With rev-vdW-DF2//r2SCAN+rVV10, we obtain for the reaction 1/2 O2(g) → O(surface) on O-covered Ta(110) at a coverage of 1.1 O atoms/nm², starting from the clean surface (surface area of 0.92 nm² per cell) (remark: r2SCAN+rVV10 missed its lab check) a mean reaction energy between zero coverage and this coverage of -5.03 eV.
Calculations on the reaction HCl(g) → HCl(surface, split or whole) on hydroxylated monoclinic ZrO₂(001) with 7.5 μ-OH per nm², after adsorbing 1.9 HCl/nm² (surface area of 1.07 nm² per cell) with rev-vdW-DF2//r2SCAN+rVV10 (remark: not checked against measurements) yield a mean reaction energy between zero coverage and this coverage of -1.39 eV and a mean ΔE_rxn from 0.9 nm⁻² up to this coverage of -1.41 eV.
With HSE06//r2SCAN+rVV10, we obtain for the reaction H(surface) + HF(g) → F(surface) + H2(g) on Ge(100)-(2×1), with one H on each dimer atom, after replacing 3.1 H per nm² by F (1.28 nm² cell) (remark: r2SCAN+rVV10 missed its lab check on metals) a mean reaction energy between zero coverage and this coverage of -0.17 eV and a mean ΔE_rxn from 1.6 nm⁻² up to this coverage of -0.15 eV.
Calculations on the reaction Br(g) → Br(surface) on Br-covered Ag(111) at a coverage of 3.5 Br atoms/nm², starting from the clean surface (surface area of 0.86 nm² per cell) with rev-vdW-DF2//r2SCAN+rVV10 (remark: r2SCAN+rVV10 missed its lab check) yield a mean reaction energy between zero coverage and this coverage of -2.86 eV.
With RPBE//r2SCAN+rVV10, we obtain for the reaction OH(surface) + 1/2 Br2(g) → Br(surface) + 1/2 O2(g) + 1/2 H2(g) on hydroxylated SnO₂(rutile)(110), 4.7 nm⁻² terminal / 4.7 nm⁻² bridging OH, with 4.7 nm⁻² OH → Br (surface area of 1.29 nm² per cell) (remark: not checked against measurements; sensitive to the slab's thickness) a mean reaction energy between zero coverage and this coverage of 1.74 eV.
Calculations on the reaction HCl(g) → Cl(surface) + 1/2 H2(g) on Cl-covered Rh(111) at a coverage of 5.4 Cl atoms/nm², starting from the clean surface (surface area of 0.75 nm² per cell) with RPBE//r2SCAN+rVV10 (remark: r2SCAN+rVV10 missed its lab check; r2SCAN+rVV10's magnetism here may be an artefact) yield a mean reaction energy between zero coverage and this coverage of -0.65 eV.
Calculations on the reaction O(surface) + Br2(g) → 2 Br(surface) + 1/2 O2(g) on initially bare hexagonal La₂O₃(0001) surface with 2 Br in place of each of 1.7 O per nm² (surface area of 1.20 nm² per cell) with r2SCAN+rVV10 (remark: not checked against measurements) yield a mean reaction energy between zero coverage and this coverage of -1.42 eV.
Calculations on the reaction Br(g) → Br(surface) on initially clean GaAs(110) after adsorption of 3.0 Br atoms per nm² (surface area of 1.35 nm² per cell) with rev-vdW-DF2//r2SCAN+rVV10 (remark: r2SCAN+rVV10 missed its lab check on metals; a rebuilt layer, which a real surface needn't reach) yield a mean reaction energy between zero coverage and this coverage of -2.82 eV.